Calculated properties

formula  space group  theory  result
Sn$_2$Zr$_3$HfC$_2$  P3m1, no. 156  r2SCAN  electric field gradient V$_{zz}$ at Hf 9.47 ×10²¹ V/m²; electric field gradient asymmetry η at the hafnium nucleus 0.00; size of the Hf NMR quadrupolar coupling C$_Q$ 772 MHz; highest ν$_{NQR}$(Hf) 165 MHz
SnGaAu  P$\bar{1}$, no. 2  r2SCAN  electric field gradient V$_{zz}$ at Ga -8.21 ×10²¹ V/m²; electric field gradient asymmetry η at the gallium nucleus 0.76; size of the Ga NMR quadrupolar coupling C$_Q$ 33.9 MHz; highest ν$_{NQR}$(Ga) 18.5 MHz; electric field gradient V$_{zz}$ at Sn 5.39 ×10²¹ V/m²; electric field gradient asymmetry η at the tin nucleus 0.63
GdPtSi  I41md  r2SCAN  electric field gradient V$_{zz}$ at Gd 2.62 ×10²¹ V/m²; electric field gradient asymmetry η at the gadolinium nucleus 0.87; size of the Gd NMR quadrupolar coupling C$_Q$ 80.6 MHz; highest ν$_{NQR}$(Gd) 45.1 MHz; electric field gradient V$_{zz}$ at Si 2.16 ×10²¹ V/m²; electric field gradient asymmetry η at the silicon nucleus 0.33
La3Mg  Imm2  r2SCAN  electric field gradient V$_{zz}$ at Mg 0.56 ×10²¹ V/m²; electric field gradient asymmetry η at the magnesium nucleus 0.69; size of the Mg NMR quadrupolar coupling C$_Q$ 2.67 MHz; highest ν$_{NQR}$(Mg) 0.744 MHz
Ca(H2PO4)2·H2O  P-1  r2SCAN+rVV10  electric field gradient V$_{zz}$ at Ca 1.99 ×10²¹ V/m²; electric field gradient asymmetry η at the calcium nucleus 0.57; size of the Ca NMR quadrupolar coupling C$_Q$ 1.96 MHz; highest ν$_{NQR}$(Ca) 0.405 MHz
Zn$_4$Ag$_3$Cu  P4/mmm, no. 123  r2SCAN  electric field gradient V$_{zz}$ at Cu 0.95 ×10²¹ V/m²; electric field gradient asymmetry η at the copper nucleus 0.00; size of the Cu NMR quadrupolar coupling C$_Q$ 5.06 MHz; highest ν$_{NQR}$(Cu) 2.53 MHz
Ti$_2$Zr$_3$Sc  P$\bar{6}$2m, no. 189  r2SCAN  electric field gradient V$_{zz}$ at Sc 2.97 ×10²¹ V/m²; electric field gradient asymmetry η at the scandium nucleus 0.00; size of the Sc NMR quadrupolar coupling C$_Q$ 15.8 MHz; highest ν$_{NQR}$(Sc) 3.38 MHz; electric field gradient V$_{zz}$ at Zr 3.78 ×10²¹ V/m²; electric field gradient asymmetry η at the zirconium nucleus 0.47
V$_3$SeBr$_7$  Cm, no. 8  r2SCAN+U+rVV10  electric field gradient V$_{zz}$ at Se -2.94 ×10²¹ V/m²; electric field gradient asymmetry η at the selenium nucleus 0.66
GaY$_5$Te$_5$  C2/m, no. 12  r2SCAN+rVV10  electric field gradient V$_{zz}$ at Ga 1.46 ×10²¹ V/m²; electric field gradient asymmetry η at the gallium nucleus 0.84; size of the Ga NMR quadrupolar coupling C$_Q$ 6.04 MHz; highest ν$_{NQR}$(Ga) 3.36 MHz
CrHPO$_3$·2H$_2$O  P2$_1$2$_1$2$_1$, no. 19  r2SCAN+U  electric field gradient V$_{zz}$ at Cr -2.76 ×10²¹ V/m²; electric field gradient asymmetry η at the chromium nucleus 0.13; size of the Cr NMR quadrupolar coupling C$_Q$ 10.0 MHz; highest ν$_{NQR}$(Cr) 5.03 MHz; electric field gradient V$_{zz}$ at P -1.86 ×10²¹ V/m²; electric field gradient asymmetry η at the phosphorus nucleus 0.20
NiMnLaGe$_2$  I$\bar{4}$m2, no. 119  r2SCAN  electric field gradient V$_{zz}$ at La -0.22 ×10²¹ V/m²; electric field gradient asymmetry η at the lanthanum nucleus 0.00; size of the La NMR quadrupolar coupling C$_Q$ 1.12 MHz; highest ν$_{NQR}$(La) 0.240 MHz; electric field gradient V$_{zz}$ at Mn 0.18 ×10²¹ V/m²; electric field gradient asymmetry η at the manganese nucleus 0.00
Pd$_7$Sc  Fm$\bar{3}$m, no. 225  r2SCAN  electric field gradient V$_{zz}$ at Sc 0.00 ×10²¹ V/m²
CaRh4Ga6  P-6m2  r2SCAN  electric field gradient V$_{zz}$ at Ca -1.45 ×10²¹ V/m²; electric field gradient asymmetry η at the calcium nucleus 0.00; size of the Ca NMR quadrupolar coupling C$_Q$ 1.43 MHz; highest ν$_{NQR}$(Ca) 0.307 MHz
FeHfGe  Pnma, no. 62  r2SCAN  electric field gradient V$_{zz}$ at Hf -6.26 ×10²¹ V/m²; electric field gradient asymmetry η at the hafnium nucleus 0.19; size of the Hf NMR quadrupolar coupling C$_Q$ 510 MHz; highest ν$_{NQR}$(Hf) 109 MHz; electric field gradient V$_{zz}$ at Fe 1.92 ×10²¹ V/m²; electric field gradient asymmetry η at the iron nucleus 0.74
CoZr$_5$Sb$_3$  P6$_3$/mcm, no. 193  r2SCAN  electric field gradient V$_{zz}$ at Co 0.50 ×10²¹ V/m²; electric field gradient asymmetry η at the cobalt nucleus 0.00; size of the Co NMR quadrupolar coupling C$_Q$ 5.04 MHz; highest ν$_{NQR}$(Co) 1.08 MHz; electric field gradient V$_{zz}$ at Sb -6.62 ×10²¹ V/m²; electric field gradient asymmetry η at the antimony nucleus 0.78
InNi$_2$CoC  P4/mmm, no. 123  r2SCAN  electric field gradient V$_{zz}$ at C -0.50 ×10²¹ V/m²; electric field gradient asymmetry η at the carbon nucleus 0.00